DFT results

According to HSE06, the strontium-yttrium pair (SrLa–YLa) in hexagonal lanthanum sesquioxide (charge 0, spin 1/2, about C1 symmetry, nucleus: La with 7 O at 2.37 to 2.76 Å, 4.42 Å from the atom with the most spin) (remark: a lower, rearranged state exists; the isotropic part lacks core polarization) has a smallest-magnitude principal value of the HFC tensor A(¹³⁹La) of 1.38 MHz, a ¹³⁹La A-tensor principal component (intermediate in magnitude) of 1.68 MHz and a largest-magnitude principal value of the HFC tensor A(¹³⁹La) of 20.0 MHz. At the HSE06 level, the lanthanum-lanthanum pair (LaAl–LaAl) in corundum (aluminum(III) oxide) (charge +1, spin 1/2, about C1 symmetry, nucleus: La with 10 O at 2.15 to 3.01 Å, part of the defect, 4.11 Å from the atom with the most spin) (remark: the isotropic part lacks core polarization) shows a smallest-magnitude principal value of the HFC tensor A(¹³⁹La) of -9.56 MHz, a ¹³⁹La A-tensor principal component (intermediate in magnitude) of -10.1 MHz and a largest-magnitude principal value of the HFC tensor A(¹³⁹La) of 148 MHz.